As1 Cu3 S4 (P-43m), bismuth dopant on an arsenic site, sublattice concentration 1/4
functional: GGA-PBEsol
substitutional energy: -0.10 eV

Zn2SiO4 (R-3), Ga substituting for Zn (site 2 of 2), 1 in 12
functional: GGA-PBEsol
remark: doubtful
substitutional energy: 0.83 eV

tungsten boride WB (C2/c), indium dopant on a tungsten site, sublattice concentration 1/14
functional: LDA
remark: doubtful: it includes the strain energy of another functional's geometry
substitutional energy: 4.06 eV

GaAl3B4N8 (Cm), C substituting for N (site 3 of 8), 1 in 16
functional: vdW-DF
remark: doubtful: it includes the strain energy of another functional's geometry
substitutional energy: 4.49 eV

palladium germanide Pd2Ge (P31m), bismuth dopant on a germanium site (site 1 of 2), sublattice concentration 1/9
functional: r²SCAN
substitutional energy: 1.82 eV

indium gallium aluminum arsenide In3Ga2AlAs6 (P1), silicon dopant on an arsenic site (site 1 of 3), sublattice concentration 1/18
functional: r²SCAN
substitutional energy: 1.68 eV

barium lanthanum sulfide Ba5La3S8 (R-3m), selenium dopant on a sulfur site (next to 4 Ba and 2 La), sublattice concentration 1/16
functional: HSE06
substitutional energy: 0.22 eV

MAX-phase Ta2GaC, molybdenum dopant on a tantalum site, sublattice concentration 1/16
functional: PET-OMat-S (machine-learned potential)
substitutional energy: 0.68 eV

As4 Ga1 In7 Sb4 (Pm), germanium dopant on an arsenic site (site 1 of 4), sublattice concentration 1/8
functional: GGA-PBEsol
substitutional energy: 0.67 eV

ordered CdS0.6Te0.4 (Cm), chlorine dopant on a sulfur site (site 3 of 3), sublattice concentration 1/9
functional: LDA
remark: doubtful: it includes the strain energy of another functional's geometry
substitutional energy: 0.54 eV

barium lanthanum niobium oxide Ba2LaNbO6 (C2/m), indium dopant on a niobium site, sublattice concentration 1/4
functional: vdW-DF-C09
remark: doubtful: it includes the strain energy of another functional's geometry
substitutional energy: 8.55 eV

intermetallic SrY2Sn9 (P4/mmm), scandium dopant on an yttrium site, sublattice concentration 1/4
functional: PET-OMat-S (machine-learned potential)
substitutional energy: 0.68 eV

beryllium lanthanum aluminum sulfide BeLa3AlS7 (P63), germanium dopant on an aluminum site, sublattice concentration 1/4
functional: mBEEF
remark: doubtful: it includes the strain energy of another functional's geometry
substitutional energy: 3.15 eV

tantalum niobium tungsten sulfide Ta2NbWS8 (P3m1), chlorine dopant on a sulfur site (site 4 of 8), sublattice concentration 1/32
functional: r2SCAN+SOC
remark: doubtful: it includes the strain energy of another functional's geometry
substitutional energy: -0.77 eV

F3 H1 Li4 (Pm-3m), chlorine dopant on a fluorine site, sublattice concentration 1/12
functional: GGA-PBEsol
substitutional energy: 3.28 eV

intermetallic La2IrIn8 (Cmmm), strontium dopant on a lanthanum site, sublattice concentration 1/6
functional: r²SCAN
substitutional energy: 0.87 eV